LaMgAuP2 [P3m1]
functional: HSE06 + SOC
undoped Seebeck coefficient with scattering by density of states (600 K): 474 μV/K
undoped Seebeck coefficient with scattering by density of states (900 K): 332 μV/K